* Hf9W4Fe [P63/mmc]: r²SCAN Fe spin moment magnitude (with SOC) 1.21 μ_B
* C16H15N3 [P-1, triclinic]: r²SCAN+rVV10 density of states effective mass for electrons 8.6 mₑ, effective conduction band density of states (300 K) 6.3e+20 cm^-3, energy distance from the lowest conduction band to the next 0.20 eV, m_h* 3.3 mₑ, hole DOS effective mass 3.7 mₑ, effective density of states in the valence band at 300 K 1.8e+20 cm^-3
* Zr2CrPt9 [P4/mmm]: r²SCAN slope of ln(magnetic moment) vs. ln(volume) 0.51, modulus of hydrostatic compression 234 GPa
* AgGa [P-6m2, hexagonal]: r²SCAN optical absorption per unit volume of a small spherical particle in water between 400 and 700 nm 8.7 μm²/μm³, optical absorption per unit volume of a small spherical particle in water between 700 and 1350 nm 2.1 μm²/μm³
* Y2Ir2Ag [Immm, orthorhombic]: r²SCAN calculated E_g 0.0 eV
* MgAu3 [Cmcm, orthorhombic]: r²SCAN E_f -0.4 eV atom⁻¹
* cubic perovskite AgMgF3: r²SCAN density of states effective mass for electrons 0.47 mₑ, effective conduction band density of states (300 K) 8.2e+18 cm^-3, m_h* 4.3 mₑ, hole DOS effective mass 29 mₑ, effective density of states in the valence band at 300 K 3.8e+21 cm^-3, valence-band separation E_v1 − E_v2 0.00 eV
* C23H45N3O3 [P1]: r²SCAN+rVV10 electron effective mass at 3° from [110] 1.4 mₑ, electron effective mass at 2° from [1−10] 4.6 mₑ
* Rb2CaNpTe4 [P2/m, monoclinic]: r²SCAN+rVV10 average Bader charge of Rb 0.78 e, average Bader charge of Ca 1.47 e, average Bader charge of Np 1.75 e, average Bader charge of Te -1.19 e
* YMg3Cu8 [R3m, rhombohedral]: r²SCAN orbital-resolved DOS at E_F for Y 4d (eV⁻¹ per Y atom) 1.49, orbital-resolved DOS at E_F for Cu 3d (eV⁻¹ per Cu atom) 0.13
* YCu6Al6 [Immm]: r²SCAN (remark: metallic, and in good metals electrons carry most of the heat) B/G 1.46, longitudinal sound velocity v_L 6.49 km/s, transverse wave speed c_T 3.88 km/s, average sound velocity 4.30 km/s, θ_Debye 528 K, κ_L,min 1.3 W/m·K
* U4PS3 [R-3m, rhombohedral]: HSE calculated E_g 0.0 eV
* La2NiPt6Ge [C2/m]: r²SCAN orbital-resolved DOS at E_F for La 5d (eV⁻¹ per La atom) 0.22, orbital-resolved DOS at E_F for La 4f (eV⁻¹ per La atom) 0.035, orbital-resolved DOS at E_F for Ni 3d (eV⁻¹ per Ni atom) 0.85, orbital-resolved DOS at E_F for Pt 5d (eV⁻¹ per Pt atom) 0.23, orbital-resolved DOS at E_F for Ge 4s (eV⁻¹ per Ge atom) 0.028, orbital-resolved DOS at E_F for Ge 4p (eV⁻¹ per Ge atom) 0.34
* TiV2O6 [Cm]: r²SCAN+U net magnetization 0.0 μ_B/atom
* ZnPdTeO6 [P-31c, trigonal]: GW (G0W0@r²SCAN) calculated lowest direct bandgap 3.32 eV, QP weight at the VBM 0.73, CBM quasiparticle weight Z 0.75, calculated energy gap including spin-orbit interaction 3.27 eV, calculated smallest same-k valence-to-conduction gap with SOC 3.32 eV
* Ba5Al2As6 [Pbam, orthorhombic]: r²SCAN+rVV10 B/G 1.52, longitudinal sound velocity v_L 4.00 km/s, transverse wave speed c_T 2.37 km/s, average sound velocity 2.62 km/s, θ_Debye 250 K, κ_L,min 0.50 W/m·K